DFT results

[HSE06+D3(BJ)] ScHCl (R-3m): near-Fermi-level density of states (DOS, window half-width ≈ 0.2 eV) = 0.159 states/eV per atom
[optB88-vdW] Ir2YSi2 (Cmme), Ta replacing Y, sublattice concentration 1/6 (remark: doubtful: it includes the strain energy of another functional's geometry): ΔE_sub = 3.11 eV
[DFT-r2SCAN] SnCu2Au (Amm2): near-Fermi-level density of states (DOS, window half-width ≈ 0.4 eV) = 0.265 states/eV per atom
[r2SCANh] PZO (Pbam), Ga replacing Pb (8-fold site), sublattice concentration 1/8: calculated widest band gap in the vicinity of the Fermi level = 1.909 eV, calculated E_LUMO − E_HOMO = 1.909 eV, total magnetic moment per cell = 1 μ_B, largest single-site spin moment (m_max) = 0.188 μ_B
[AM05] IrNb (Pmma), Au replacing Nb (site 2 of 2), sublattice concentration 1/12 (remark: doubtful: it includes the strain energy of another functional's geometry): ΔE_sub = 1.10 eV
[DFT-PBEsol] Y6Si2PTe3 (C2/m): near-Fermi-level density of states (DOS, window half-width ≈ 0.4 eV) = 0.255 states/eV per atom
[DFT-HSE06] ZnTe (F-43m): calculated widest band gap in the vicinity of the Fermi level = 2.305 eV, calculated E_LUMO − E_HOMO = 2.305 eV [experiment: band gap 2.25 eV (sphalerite, at Γ)]
[DFT-r2SCAN] AlCo2Zr2 (Immm), neutral B interstitial defect, 30-atom supercell: max. displacement of host atoms = 0.281 angstrom
[r2SCAN+SOC] Pt2Ti3Si3 (Cmcm), Nb replacing Ti (15-fold site), sublattice concentration 1/18 (remark: doubtful: it includes the strain energy of another functional's geometry): ΔE_sub = 0.34 eV
[DFT-HSE06] MgRbAs (P4/nmm): V/N = 28.8 Å^3/atom
[r2SCAN+rVV10] SnAsTe3 (R3m): V/N = 30.0 Å^3/atom
[DFT-HSE06] hexagonal SnTi3, Mg replacing Sn, sublattice concentration 1/6: ΔE_sub = 1.79 eV
[rVV10] SnZnTi2 (I4/mmm): calculated energy gap = 0.00 eV
[BEEF-vdW] Al2ZnTa (P4/mmm), neutral Ta-on-Zn antisite, 32 atoms per supercell, pure elements as reference: formation energy E_f = -0.07 eV
[DFT-r2SCAN] ordered Hf0.25Ti0.75N (I4/mmm), neutral N-site vacancy (next to 2 Hf and 4 Ti), 32-atom supercell: avg. 1NN radial relaxation around the defect (+ outward, − inward) = 0.033 angstrom, max. displacement of host atoms = 0.059 angstrom
[DFT-HSE06] Ni2LaGeN (Cmcm), (100) facet, t_film = 3.7 Å: calculated energy gap = 0.00 eV
[DFT-PBEsol] Sn3CuBa (I4mm): E_f = -0.45 eV/atom
[HSE06+D3(BJ)] CuNi2Te2S4 (Cm): E_f = -0.23 eV/atom
[HSE06+D3] silver tricyanomethanide (Ima2), Cl replacing Ag, sublattice concentration 1/4: a = 7.817 angstrom, cell length b = 10.24 angstrom, cell parameter along the c axis = 6.481 angstrom, average bond length at the dopant site (3 nearest neighbors) = 2.268 angstrom, ΔV/V (per-atom volumes) = 0.733 %
[MS2] Ti4Li3O8 (C2/m): near-Fermi-level density of states (DOS, window half-width ≈ 0.4 eV) = 0.234 states/eV per atom
[PET-OMat-S (machine-learned potential)] Hf2Zn2Ga (Cmmm), (110) surface, 8.0 Å film: surface energy per unit area = 1.60 J/m²
[DFT-HSE06] RhSr2BaO5 (Immm), Bi replacing Rh, sublattice concentration 1/4: near-Fermi-level density of states (DOS, window half-width ≈ 0.4 eV) = 0.074 states/eV per atom, degree of spin polarisation around E_F = -94.18 %, total magnetic moment per cell = 2 μ_B, largest single-site spin moment (m_max) = 0.432 μ_B
[DFT-r2SCAN] Cu3Ag7 (P4/mmm), (110) facet, t_film = 8.1 Å: mean nearest-neighbor separation = 2.678 angstrom, slab thickness between the outermost nuclei = 6.245 angstrom, closest atom–atom distance = 2.415 angstrom
[DFT-HSE06] HgAg2SiS2Se2 (Fmm2), Te replacing S, sublattice concentration 1/8 (remark: doubtful: it includes the strain energy of another functional's geometry): ΔE_sub = 0.58 eV